Calculated properties

orthorhombic trivanadium heptoxide (Pmmn, #59), v$_\text{O}$[0] (site 2 of 3), 40-atom cell, V-rich / rVV10 / defect formation energy: -0.60 eV
palmierite-type Ba3Nb2O8 (R-3m), Se substituting for Nb, 1 in 4 / DFT-HSE06 (remark: doubtful) / net spin moment of the cell: 1 μB
tetragonal Ba$_{4}$SnF$_{10}$ (I4/m, #87), (101)-oriented surface, 10.3 Å film / DFT-PBEsol / ionization energy: 5.04 eV
trigonal CoRu$_{5}$Ni$_{6}$Cu$_{3}$ (P31m, #157) / DFT-r2SCAN / net moment: 0.26 μB/atom
cubic Ni$_{3}$AuO (Pm$\bar{3}$m, #221), Ga$_\text{Au}$, 1 in 7 / DFT-HSE06 / density of states within about 0.4 eV of the Fermi level: 0.329 states/eV per atom
tetragonal LiYS$_{2}$ (I4$_{1}$/amd, #141), (100)-oriented surface, 10.8 Å film / r²SCAN+rVV10 / electron affinity: 3.17 eV
V2MnPd8 (C2/m) / r²SCAN+rVV10 / density of states within about 0.4 eV of the Fermi level: 0.790 states/eV per atom / spin polarisation near the Fermi level: 31.93 % / largest spin moment on one atom: 4.308 μB
cubic perovskite SrFeO3 (Pm-3m), Rh substituting for Sr, 1 in 7 / r²SCAN+rVV10 / density of states within about 0.4 eV of the Fermi level: 0.194 states/eV per atom / spin polarisation near the Fermi level: 10.23 % / net spin moment of the cell: 28.68 μB / largest spin moment on one atom: 3.473 μB
alpha-tin (Fd$\bar{3}$m, #227), Ni$_\text{Sn}$, 1 in 32 / DFT (LDA) (remark: doubtful) / substitution energy: 1.73 eV
super-Cmcm indium antimonide, Ir$_\text{In}$ (site 1 of 2), 1 in 12 / DFT-PBEsol / substitution energy: 0.93 eV
BiSO3F (P21/m), (010) surface, 10.6 Å film / DFT-r2SCAN / electron affinity: 3.19 eV
ScCuGe (P-62m), (10-10) surface, 5.6 Å film / PET-OMAD-S (machine-learned potential) / surface energy: 1.82 J/m2